First-principles data

one Sn atom on suspended single-layer 1H-WS2 containing one W vacancy, initial adsorption site, periodic layer of 80 atoms per supercell; r²SCAN+rVV10; E_HOMO − E_vac (atom side): -5.22 eV; lowest unoccupied eigenvalue aligned to the electrostatic vacuum potential on the atom's side: -4.81 eV
aqueous cleavage of the Si-O bond of Si(OH)3-OH by two HF, 1 M pre-complexed etchant, +3 explicit H2O, associative route, alternative to the lowest route found; ωB97M-V/SMD//B3LYP-D4 (remark: this method missed its lab check); overall free-energy barrier ΔG‡ (25 °C, largest climb from the reactants or any earlier minimum): 60.6 kJ mol⁻¹
SiH2CH3 adsorbed on the Ni(111) surface; rev-vdW-DF2; shortest adsorbate-to-substrate Si–Ni bond distance: 2.19 Å; shortest adsorbate-to-substrate H–Ni bond distance: 1.55 Å; C-H bond length of the adsorbed species: 1.10 Å; C-Si bond length of the adsorbed species: 1.87 Å; Si-H bond length of the adsorbed species: 1.77 Å
hydroxylated m-HfO2(-111) with 2.3 terminal and 2.3 bridging OH groups per nm², band of the torsion of OH bonded to Hf (mixed with the Hf-O stretch of OH bonded to Hf; one mode per cell) at the reacting site before the step OH* + CF3COOH → O2CCF3* + H2O, A_cell = 1.3 nm²; r²SCAN+rVV10 (remark: such values missed their lab check in r2SCAN+rVV10); harmonic frequency: 533 1/cm
bare NiSi(010) surface, indexed in Pnma with b as the shortest axis, etch step SF6(g) → 2 F (each on 1 Si) + SF4 (on 1 Ni), where the SF4 is held only through its F, with no bond from its S to the surface (SF6 breaking its S-F bond), A = 1.13 nm² per surface cell; transition-state theory on r²SCAN+rVV10 (remark: not checked against measurements; a structure isn't fully relaxed; the surface is metastable, as it has a lower form); log10 of the rate of passing over the activation barrier in s⁻¹ per available site, gas reactant at 1 Torr, 25 °C: 1.7; log10 of the rate of passing over the activation barrier in s⁻¹ per available site, gas reactant at 1 Torr, 250 °C: 2.7; log10 of the rate of passing over the activation barrier in s⁻¹ per available site, gas reactant at 1 Torr, 600 °C: 3.4; log10(k/s⁻¹) from the adsorbed state at 25 °C: 8.3; log10(k/s⁻¹) from the adsorbed state at 250 °C: 10.6; log10(k/s⁻¹) from the adsorbed state at 600 °C: 11.9
bare Ru(0001), C atom (in C3H9Si; bonded to 3 H and Si, and to Ru of the surface; one of 2 alike) of reacted SiMe3Cl (split into C3H9Si (on Ru) and Cl (on Ru)), coverage 0.99 per nm²; r²SCAN+rVV10 (remark: other products may be lower); shortest C–H bond: 1.09 Å; distance from C to its farthest bonded H neighbor: 1.12 Å; internuclear distance of the carbon-silicon bond: 1.92 Å; length of the C-Ru bond to the substrate: 2.54 Å; height z (z = 0 at the top heavy atom of the adsorbate-free surface): 2.6 Å
H-covered Si(110) with one H adsorbed on each first-layer Si atom, recoil ejection of SiH from the surface, 10.53 eV of recoil energy imparted along the outward normal to the entire SiH moiety, attached via 3 Si–Si bonds with its Si lying 1.22 Å beneath the topmost atom, 1.25 nm² simulation cell, 0 K, single run; r²SCAN molecular dynamics; maximum pull-back force F_max(SiH): 4.37 eV/Å; upward displacement of the SiH at maximum restoring force: 1.31 Å; ejection angle from the surface normal as the SiH clears the surface: 42 degrees; tangential translational energy of the SiH fragment as it breaks free of the surface: 0.38 eV; kinetic energy of the SiH group about its centre of mass as it comes free: 0.40 eV; Ek(slab) when the SiH gets clear of the surface: 0.84 eV
Bi2Ge3Te6 [R3m, no. 160], r2SCAN lattice parameters and atomic positions; HSE06 + Boltzmann transport with a constant mean free path (remark: the same calculation in r2SCAN missed its lab check; without dispersion, so weakly bound layers or chains may lie too far apart; its Fermi surface is small, so slight doping could change this greatly; it has a gap, or nearly one, in some functional, so may be no metal; this method found a gap on its coarse mesh, which may be false; a component's sign depends on the scattering that is assumed); ordinary RH (B ∥ a, B → 0, 295 K): -839 ×10⁻¹⁰ m³/C; normal Hall coefficient at 295 K in a weak magnetic field parallel to c (negative for n-type conduction): -24.8 ×10⁻¹⁰ m³/C; directional mean of the ordinary Hall coefficient for ωcτ ≪ 1 at 295 K (RH < 0 for electrons): -568 ×10⁻¹⁰ m³/C
amorphous In-Ga oxide (In:Ga = 1:1), O atom (bonded to 3 In and 1 Ga; 3.24 Å from the defect) at an O vacancy holding one H (charge -1; as H on metal; the missing O was bonded to 3 In; nearest metals In at 1.7 Å, In at 1.9 Å, In at 2.4 Å, Ga at 3.4 Å and In at 3.4 Å); HSE06 on r²SCAN geometries (remark: such values missed their lab check; a learned potential made the glass; metals trap two of the electrons, and in HSE06 such forms are almost never as stable as charge +1); oxygen-17 quadrupolar coupling C_Q: 1.24 MHz
O_i in low-density a-InGaZnO4 (ρ = 5.53 g/cm³), Fermi level at the CBM, chemical potential set by ½O2, site forming a peroxide-type O–O dimer in the 0 charge state, one atom with bond lengths of 1.96 Å to Zn and 2.13 Å to In, the other 2.18, 2.24 and 2.33 Å to In; DFT-r2SCAN (remark: a learned potential made the glass; not checked against measurements, and a related check on crystals missed; one site in one model); formation energy in charge state 0: 0.41 eV
Si-terminated C49-TiSi2(021) (unit cell with a < c < b) with an adsorbed layer of C6H6, lateral cell area: 1.9 nm²; rev-vdW-DF2 (remark: not checked against measurements; the surface itself rearranges; at best metastable in rev-vdW-DF2; a forced packing, past saturation); mean adsorption energy (per adsorbate, negative for favorable adsorption) at a surface density of 3.2 nm⁻²: -0.24 eV
N-for-O substitution in amorphous In-Ga oxide with 2 In to every 1 Ga, O site, first coordination shell in the undefected structure: 2 Ga (1.92, 1.94 Å) + 1 In (2.06 Å); DFT-HSE06 (remark: a learned potential made the glass; not checked against measurements, and a related check on crystals missed; one site in one model); incorporation energy of ½N2 into the O vacancy (initial charge 0, final charge -1, Fermi energy at the CBM, negative if exothermic): 1.30 eV; incorporation energy of ½N2 into the O vacancy (initial charge +2, final charge -1, Fermi energy at the CBM, negative if exothermic): 2.29 eV
gaseous CH2SH, name: sulfanylmethyl radical; r²SCAN-D4//ωB97X-D3(BJ) (remark: this method's mean absolute error is over its lab check's limit); adiabatic EA: 0.40 eV
amorphous InZnO_x (In/Zn = 1/2), O atom (bonded to 1 In and 4 Zn; to 2 In and 3 Zn without the defect; 2.77 Å from the defect) at interstitial H (charge -1; as H on metal; nearest metals In at 1.9 Å, In at 1.9 Å, In at 3.1 Å, Zn at 3.1 Å and Zn at 3.2 Å); LAK on r²SCAN geometries (remark: such values missed their lab check; a learned potential made the glass; usually not the lowest form at this charge); oxygen-17 quadrupolar coupling C_Q: 2.93 MHz
perovskite-structured BaSnO3, (110) film at +2% biaxial strain, space group Ibam; DFT-PBEsol (remark: not checked against measurements; its symmetry isn't settled); energy cost of straining the stress-free cell: 47.4 meV per formula unit; in-plane stress (σxx + σyy)/2 (tensile positive): 5.3 GPa
amorphous InGaZnO_x (In/Ga/Zn molar ratio 1/3/2), O atom (neighbours Ga at 1.84 Å (which has 4 O), Ga at 1.84 Å (3 O), Ga at 2.03 Å (5 O); 3.23 Å from the defect) at an O vacancy holding one H (charge 0; as H on metal; the missing O was bonded to 2 Ga and 1 Zn; nearest metals Ga at 1.6 Å, Ga at 1.9 Å, Zn at 2.2 Å, Ga at 3.2 Å and Ga at 3.3 Å); HSE06 on r²SCAN geometries (remark: a learned potential made the glass; this form is never the stable one in HSE06); integrated s spin density within the atom's PAW sphere: 0.006 electrons; p-orbital spin population in the atom's PAW sphere: 0.043 electrons
Y/Ta co-substituted Pca2₁ Hf0.5Zr0.5O2 (Y on 6.25% of cation sites, Ta on 6.25% of cation sites), 0 GPa, Hf14Zr14Y2Ta2O64 quasirandom supercell, single configuration, single domain, 1-axis on the long axis, 3-axis on the polarization vector as defined from cubic fluorite; DFT (LDA) (remark: not checked against measurements); piezoelectric coefficient e33: -1.63 C/m2; piezoelectric coefficient e31: -1.27 C/m2; piezoelectric coefficient e32: -1.49 C/m2; piezoelectric coefficient e15: -0.16 C/m2; piezoelectric coefficient e24: 0.76 C/m2
zinc-blende SiGe [F-43m], Se on Si's site, an ordered alloy, in its lowest form at each charge; DFT-HSE06 (remark: not checked against measurements); variation in defect formation energy with Fermi level at the top of the valence band, charge state +1, isotropic volume change of -1.5%: 74 meV; variation in defect formation energy with Fermi level at the top of the valence band, charge state +1, isotropic volume change of +1.5%: -74 meV; E_form(ε_biax = -2%) − E_form(ε_biax = 0), (001) plane, q = +1, EF = EV: 202 meV; E_form(ε_biax = +2%) − E_form(ε_biax = 0), (001) plane, q = +1, EF = EV: 24 meV; ΔEf (q = +1, EF = E_VBM) at -1% strain under uniaxial stress along [110]: 96 meV; ΔEf (q = +1, EF = E_VBM) at +1% strain under uniaxial stress along [110]: 4 meV
aqueous [Fe(CH2N5)(H2O)5]⁺ ion, octahedral, quintet, ligand bound by 1 ring N; ligand, in any protonation state: 5-aminotetrazolate; B3LYP-D4/C-PCM with no outer waters; distance from the most positive H to its bonded O atom: 0.971 Å; zero-point energy (ZPE): 459.9 kJ mol⁻¹; coordination number of Fe: 6
gaseous AlH(NEtMe2), name: (ethyldimethylamine)hydridoaluminium; ωB97M-V without VV10//ωB97X-D3(BJ); μ: 4.90 D
SiO2 on 4H-SiC(0001) and (000-1), added F atom (bonded to 1 Si at 1.57 Å; 3.3 Å into the amorphous SiO2 from the interface at the Si face (0001) of 4H-SiC) at an O dangling bond (backed by one Si) with F in place of the O (charge 0; 3.3 Å into the amorphous SiO2 from the interface at the Si face (0001) of 4H-SiC) in a stack; HSE06 ΔSCF (remark: atoms' shifts narrowly missed their lab check; one small model of the interface); F 1s CEBE (zero at EV of 4H-SiC, scale calibrated to one measured line): 684.77 eV
free-standing 2H-WSe2 monolayer containing N_Se next to V_Se in the opposite Se sublayer; dielectric-dependent range-separated hybrid r²SCAN; most stable charge state for EF at midgap: 0.00 e; largest stable q (signed): 1 e; most negative stable charge state: -1 e
amorphous Ta2O5 with 4.7 OH per nm², reaction pyridine → C5H5N(H)* (in which the surface's O-H bond parts, with what it took from the surface in brackets), 1.27 nm² cell, gas at 10 Pa; transition-state theory on ωB97M-V//r²SCAN+rVV10 (remark: r2SCAN+rVV10 missed its lab check on sticking probabilities; from a constrained structure, not a true saddle; one patch of a glass that a learned potential made; the product can fall back, so it assumes a further step that takes 1 s; the product isn't quite the equation's; the slab has a lower form; with estimated vibrations); log10 of the net rate per site in s⁻¹ at 150 °C, for this reaction in the absence of competing ones: -5.1; log10 of the net rate per site in s⁻¹ at 250 °C, for this reaction in the absence of competing ones: -4.3; log10 of the net rate per site in s⁻¹ at 350 °C, for this reaction in the absence of competing ones: -5.2; log10 of the net rate per site in s⁻¹ at 450 °C, for this reaction in the absence of competing ones: -6.3
clean W(110), tetraisopropoxohafnium adsorbed on a full inhibitor layer of acetylacetone (enol) (bound by Hacac → C5H7O2* + ½ H2; 2.7 per nm²), less one molecule per cell,, slab cell with a surface area of 1.48 nm²; transition-state theory on optB88-vdW//r²SCAN+rVV10 (remark: not checked against measurements; with estimated vibrations); Arrhenius parameter Ea of molecular desorption at 250 °C: 1.47 eV; 150 °C rate constant for desorption as the intact molecule, as log10(k/s⁻¹): 5.1; 250 °C rate constant for desorption as the intact molecule, as log10(k/s⁻¹): 8.5; 350 °C rate constant for desorption as the intact molecule, as log10(k/s⁻¹): 10.7